First-principles data

formula; case; theory; remark; log10 of the uptake-rate selectivity for bare Si over Si2N2O at 400 °C; log10 of the uptake-rate selectivity for bare Si over Si2N2O at 500 °C; log10 of the uptake-rate selectivity for bare Si over Si2N2O at 600 °C
bare Si(100), with buckled dimers (p(2×2)) versus amorphous Si2N2O with 1.7 NH2, 3.4 OH and 3.4 NH per nm²; initial uptake of SiHCl3 with no inhibitor, precursor at 10 Pa; transition-state theory on HSE06-D3(BJ)//r²SCAN+rVV10 (no better than guessing on published processes); "r2SCAN+rVV10 missed its lab check on sticking probabilities; first steps on ideal surfaces, not a film's selectivity; one patch of a glass that a learned potential made; the slab has a lower form; this approach missed its lab check on selectivity"; 1.8; 1.8; 1.6